Calculated properties

reaction Al(CH3CH(CH2)CH3)(Cp)* → Al(Cp)* + CH3CH(CH2)CH3* on Al-terminated θ-CuAl2(001) / optB88-vdW//rev-vdW-DF2 (remark: the same calculation in rev-vdW-DF2 missed its lab check; a bond is so stretched that an adsorbate may be little more than its pieces; the path may not begin at the reactant's pose) / activation barrier relative to the adsorbed reactant: 0.37 eV
4H-SiC in No. 186, defect pair of a Ti dopant on a Si site and a missing Si atom, 4H polytype, charge -3, spin 1/2, on the hexagonal site of Si and the quasi-cubic site of Si, about C1 symmetry, nucleus: Si with 4 C at 1.83 to 1.91 Å, 1.83 Å from the atom with the most spin, the higher in isotropic coupling's size of 2 such / DD-PBE0 on HSE06 geometries (remark: the isotropic part lacks core polarization) / isotropic ²⁹Si hyperfine parameter A_iso: 29.9 MHz / axial component b of the ²⁹Si hyperfine tensor (A∥ = a + 2b): 0.77 MHz